Computed values

diamond cubic silicon, nearest-neighbor Au_{Si}–C_{i} pair, net spin 0 μB at charge -1 and 1 μB at charge -2
functional: HSE06 + one-dimensional multiphonon theory
remark: the same atoms are lower as another defect; the spin is unsure; may be a broken-symmetry spin state; such values missed their lab check badly, and real capture can be far faster
direct MPE electron capture cross section at 300 K (initial charge -1): 2.9e-17 cm²
direct MPE electron capture cross section at 150 K (initial charge -1): 1.5e-17 cm²
direct MPE electron capture cross section at 450 K (initial charge -1): 3.5e-17 cm²
electron capture coefficient Cn at 300 K by direct multiphonon capture, initial charge state -1: 6e-10 cm³/s
Ea of the electron capture cross section around 300 K, defect initially in charge state -1: 0.02 eV